(2×1)-reconstructed Si(100) surface with each dimer atom capped by one Cl, surface Si atom (bonded to Cl and 2 Si, and to C of the adsorbate; 1.8 Å below the adsorbate-free surface's top heavy atom; one of 2 alike) beside reacted C2H4 (inserted into a surface Si-Si bond), adsorbate coverage of 0.85 per nm²; r2SCAN ΔSCF on r2SCAN+rVV10 geometries (remark: other products may be lower); core-level Si 2p3/2 binding energy (from the vacuum level of the adsorbate-free surface, calibrated to one measured line): 105.85 eV; core-level Si 2p3/2 binding-energy shift (relative to the substrate's own line): 0.92 eV; initial-state part of the Si 2p3/2 shift (relative to the substrate's own line): 0.46 eV; final-state (screening) part of the Si 2p3/2 shift (relative to the substrate's own line): 0.46 eV
α-cristobalite SiO₂(101) with a surface Si–CH₃ density of 4.9 nm⁻², surface Si atom (bonded to 3 O, and to Cl of the adsorbate; 2.3 Å below the adsorbate-free surface's top heavy atom) beside reacted Cl2 (split into CH3Cl (with CH3 from the slab, with no bond to the surface) and Cl (on Si)), adsorbate coverage of 0.61 per nm²; HSE06 ΔSCF on r2SCAN+rVV10 geometries (remark: its lab check passed, but had no case like this; other products may be lower); core-level Si 2p3/2 binding energy (from the vacuum level of the adsorbate-free surface, calibrated to one measured line): 107.99 eV; core-level Si 2p3/2 binding-energy shift (relative to the substrate's own line): 0.53 eV
bare (010) surface of NiSi (space group Pnma, b < a and b < c), surface Si atom (bonded to 4 Ni and Si, and to F of the adsorbate; 0.1 Å above the adsorbate-free surface's top heavy atom; one of 2 alike) beside reacted XeF2 (split into Xe (on Ni) and 2 × F (on Si)), adsorbate coverage of 0.89 per nm²; PBEsol ΔSCF on r2SCAN+rVV10 geometries (remark: its lab check passed, but had no case like this; the thin slab distorts; the surface is metastable, as it has a lower form; other products may be lower); core-level Si 2p3/2 binding energy (from the Fermi level, calibrated to one measured line): 100.21 eV; core-level Si 2p3/2 binding-energy shift (relative to the substrate's own line): 0.44 eV
clean CoSi₂(111) surface with Si–Co–Si trilayer termination, surface Si atom (bonded to 3 Co and 2 Si, and to C and Mg of the adsorbate; level with the adsorbate-free surface's top heavy atom) beside intact adsorbed MgCp2, adsorbate coverage of 0.91 per nm²; RPBE ΔSCF on r2SCAN+rVV10 geometries (remark: its lab check passed, but had no case like this; partly dissociated, with a bond stretched by over 18%); core-level Si 2p3/2 binding energy (from the Fermi level, calibrated to one measured line): 99.37 eV; core-level Si 2p3/2 binding-energy shift (relative to the substrate's own line): -0.13 eV